[ωB97M-V/SMD//B3LYP-D4] Si–O bond scission in Si(CH3)(OH)2–OSi(OH)3 (low-k SiCOH cluster model) by H3PO4 together with H3O⁺ in water, 3 extra explicit H2O, [preassociated etchant] = 1 M, associative mechanism (remark: this method missed its lab check): electronic energy of the reactant complex relative to the separated reactants = -66.6 kJ/mol, electronic energy of the first transition state relative to the separated reactants (Si-O forms and H transfer) = -22.2 kJ/mol, electronic energy of the first intermediate relative to the separated reactants (adduct) = -37.1 kJ/mol, electronic energy of the second transition state relative to the separated reactants (H transfer) = -0.7 kJ/mol, electronic energy of the second intermediate relative to the separated reactants (adduct) = -3.4 kJ/mol, electronic energy of the third transition state relative to the separated reactants (Si-O breaks) = 1.1 kJ/mol
[ωB97M-V/SMD//B3LYP-D4] the aqueous cleavage of the Si-Si bond of SiH(OH)2-SiH3 (a cluster model of silicon) by OH⁻ with N(CH3)4⁺, 3 further explicit waters, etchant at 1 mol/L, its parts already together, associative path (remark: this method missed its lab check): electronic energy of the reactant complex relative to the separated reactants = -83.3 kJ/mol, electronic energy of the first intermediate relative to the separated reactants (adduct) = -70.2 kJ/mol, electronic energy of the second transition state relative to the separated reactants (Si-Si breaks) = -66.3 kJ/mol, electronic energy of the second intermediate relative to the separated reactants (with the bond broken and a new group on the center) = -99.7 kJ/mol, electronic energy of the third transition state relative to the separated reactants (H transfer) = -83.4 kJ/mol, electronic energy of the product complex relative to the separated reactants = -188.1 kJ/mol
[ωB97M-V/SMD//B3LYP-D4] aqueous cleavage of the Si-O bond of Si(OH)3-OSO2OH (a cluster model of SiO2 in sulfuric acid) by water (helped by NH3), explicit solvation by 3 further H2O, 1 mol dm⁻³ etchant, by an associative mechanism (remark: this method missed its lab check): electronic energy of the reactant complex relative to the separated reactants = -171.1 kJ/mol, electronic energy of the first transition state relative to the separated reactants (Si-O forms) = -145.5 kJ/mol, electronic energy of the intermediate relative to the separated reactants (adduct) = -161.7 kJ/mol, electronic energy of the second transition state relative to the separated reactants (Si-O breaks) = -138.3 kJ/mol, electronic energy of the product complex relative to the separated reactants = -179.2 kJ/mol
[ωB97M-V/SMD//B3LYP-D4] Si–Ge bond cleavage in Si(OH)2F-GeH3 (a cluster model of SiGe) by HF2⁻ in aqueous solution, explicit solvation by 3 further H2O, 1 mol dm⁻³ etchant, by an associative mechanism (remark: this method missed its lab check): electronic energy of the reactant complex relative to the separated reactants = -46.9 kJ/mol, electronic energy of the first transition state relative to the separated reactants (Si-F forms) = -40.6 kJ/mol, electronic energy of the first intermediate relative to the separated reactants (adduct) = -61.2 kJ/mol, electronic energy of the second transition state relative to the separated reactants (Si-Ge breaks) = -21.7 kJ/mol, electronic energy of the second intermediate relative to the separated reactants (with the bond broken and a new group on the center) = -42.6 kJ/mol, electronic energy of the third transition state relative to the separated reactants (3 H transfers) = -28.1 kJ/mol
[ωB97M-V/SMD//B3LYP-D4] Si–H bond oxidation in Si(OH)3-H by aqueous ClO⁻, microsolvated by 3 additional H2O, c(etchant) = 1 mol/L, oxidation in multiple steps (remark: this method missed its lab check): electronic energy of the reactant complex relative to the separated reactants = -58.8 kJ/mol, electronic energy of the first transition state relative to the separated reactants (Si-O forms) = -42.0 kJ/mol, electronic energy of the intermediate relative to the separated reactants (adduct) = -48.2 kJ/mol, electronic energy of the second transition state relative to the separated reactants (H-O forms, Si-H breaks and O-Cl breaks) = -0.6 kJ/mol, electronic energy of the product complex relative to the separated reactants = -503.9 kJ/mol
[ωB97M-V/SMD//B3LYP-D4] rupture of the silicon–oxygen bond of the low-k organosilicate model compound Si(CH3)(OH)2-OSiH3 by the HF2⁻ anion in an aqueous medium, explicit solvation by 6 further H2O, 1 mol dm⁻³ etchant, by an associative mechanism (remark: this method missed its lab check): electronic energy of the reactant complex relative to the separated reactants = -35.9 kJ/mol, electronic energy of the first transition state relative to the separated reactants (Si-F forms) = 2.3 kJ/mol, electronic energy of the intermediate relative to the separated reactants (adduct) = -17.5 kJ/mol, electronic energy of the second transition state relative to the separated reactants (Si-O breaks and H transfer) = 0.0 kJ/mol, electronic energy of the product complex relative to the separated reactants = -44.6 kJ/mol
[ωB97M-V/SMD//B3LYP-D4] Ta–O bond cleavage in TaO(OH)2-OTaO(OH)2 (a cluster model of Ta2O5) by HF2⁻ in aqueous solution, without additional explicit water molecules, etchant 1 mol L⁻¹, route in which the metal binds the incoming group first (remark: this method missed its lab check; includes the metal's uptake of water; the metal may hold too few waters; with so few waters the separated reactants lie too high, so the etchant seems too reactive; forms with a further bridge, which can be much lower, were left out): electronic energy of the reactant complex relative to the separated reactants = -45.9 kJ/mol, electronic energy of the first transition state relative to the separated reactants (Ta-F forms and H transfer) = -40.0 kJ/mol, electronic energy of the first intermediate relative to the separated reactants (with the bond whole and a new group other than water on the metal) = -104.3 kJ/mol, electronic energy of the second transition state relative to the separated reactants (Ta-F forms and H transfer) = -99.3 kJ/mol, electronic energy of the second intermediate relative to the separated reactants (with the bond whole and a new group other than water on the metal) = -175.0 kJ/mol, electronic energy of the product complex relative to the separated reactants = -123.4 kJ/mol
[ωB97M-V/SMD//B3LYP-D4] hydrolysis of the Si–Br bond in Si(SiH3)3–Br (a cluster model of halogen-etched silicon) in aqueous solution, no extra explicit waters, [etchant] = 1 mol/L, direct path with no adduct formed (remark: this method missed its lab check): electronic energy of the reactant complex relative to the separated reactants = -15.0 kJ/mol, electronic energy of the product complex relative to the separated reactants = 21.9 kJ/mol
[ωB97M-V/SMD//B3LYP-D4] the aqueous cleavage of the Si-Si bond of Si(SiH3)(OH)2-SiH3 (a cluster model of silicon) by HF2⁻, 6 further explicit waters, etchant at 1 mol/L, associative path (remark: this method missed its lab check): electronic energy of the reactant complex relative to the separated reactants = -40.7 kJ/mol, electronic energy of the first transition state relative to the separated reactants (Si-F forms) = -17.3 kJ/mol, electronic energy of the first intermediate relative to the separated reactants (adduct) = -27.2 kJ/mol, electronic energy of the second transition state relative to the separated reactants (Si-Si breaks) = -2.3 kJ/mol, electronic energy of the second intermediate relative to the separated reactants (with the bond broken and a new group on the center) = -11.4 kJ/mol, electronic energy of the third transition state relative to the separated reactants (H transfer) = -0.5 kJ/mol
[ωB97M-V/SMD//B3LYP-D4] the aqueous cleavage of the Si-Si bond of SiF3-SiH2SiH3 (a cluster model of silicon) by HF2⁻, 3 further explicit waters, etchant at 1 mol/L, associative path (remark: this method missed its lab check): electronic energy of the reactant complex relative to the separated reactants = -39.6 kJ/mol, electronic energy of the first intermediate relative to the separated reactants (adduct) = -81.1 kJ/mol, electronic energy of the second transition state relative to the separated reactants (Si-F forms and H transfer) = -65.0 kJ/mol, electronic energy of the second intermediate relative to the separated reactants (adduct) = -90.3 kJ/mol, electronic energy of the third transition state relative to the separated reactants (Si-Si breaks and H transfer) = -34.6 kJ/mol, electronic energy of the product complex relative to the separated reactants = -226.8 kJ/mol
[ωB97M-V/SMD//B3LYP-D4] Ge–Ge bond scission in GeH(GeH3)2-GeH3 (Ge cluster model) by aqueous HF2⁻ in the presence of NH4⁺, explicit solvation by 3 extra waters, 1 molar etchant in preassociated form, direct channel, not via an adduct (remark: this method missed its lab check): electronic energy of the reactant complex relative to the separated reactants = -31.7 kJ/mol, electronic energy of the intermediate relative to the separated reactants (with the bond broken and a new group on the center) = 101.2 kJ/mol, electronic energy of the product complex relative to the separated reactants = -9.9 kJ/mol
[ωB97M-V/SMD//B3LYP-D4] rupture of the Si–N linkage upon OH⁻ attack on Si(OH)3–NHSiH3 (a molecular model of silicon nitride) in aqueous media, explicit solvation by 4 further H2O, 1 mol dm⁻³ etchant, by an associative mechanism (remark: this method missed its lab check): electronic energy of the reactant complex relative to the separated reactants = -85.5 kJ/mol, electronic energy of the first transition state relative to the separated reactants (Si-O forms and H transfer) = -34.3 kJ/mol, electronic energy of the first intermediate relative to the separated reactants (adduct) = -73.6 kJ/mol, electronic energy of the second transition state relative to the separated reactants (H transfer) = -34.3 kJ/mol, electronic energy of the second intermediate relative to the separated reactants (adduct) = -49.5 kJ/mol, electronic energy of the third transition state relative to the separated reactants (Si-N breaks and H transfer) = -44.3 kJ/mol
[ωB97M-V/SMD//B3LYP-D4] rupture of the Si–N linkage upon OH⁻ attack on Si(NH2)2(OH)–NHSiH3 (a molecular model of silicon nitride) in aqueous media, explicit solvation by 6 further H2O, 1 mol dm⁻³ etchant, by an associative mechanism (remark: this method missed its lab check): electronic energy of the reactant complex relative to the separated reactants = -77.2 kJ/mol, electronic energy of the first transition state relative to the separated reactants (Si-O forms and H transfer) = -23.0 kJ/mol, electronic energy of the first intermediate relative to the separated reactants (adduct) = -64.5 kJ/mol, electronic energy of the second transition state relative to the separated reactants (H transfer) = -37.3 kJ/mol, electronic energy of the second intermediate relative to the separated reactants (adduct) = -79.5 kJ/mol, electronic energy of the third transition state relative to the separated reactants (H transfer) = -72.1 kJ/mol